Simulation summary

Q: What does r2SCAN meta-GGA give for orthorhombic V<sub>3</sub>Nb [Cmcm]?
A: The average volume per atom is 14.5 Å³ per atom.

Task: estimate the EAM (force field) result for cubic AgCu<sub>7</sub> [Fm-3m].
Answer: isotropic shear modulus μ (Hill approximation) 20.91 GPa, aggregate Young's modulus Y (VRH) 59.07 GPa, c<sub>11</sub> 121.5 GPa, c<sub>12</sub> 108.6 GPa, c<sub>44</sub> 43.50 GPa and ν<sub>H</sub> 0.413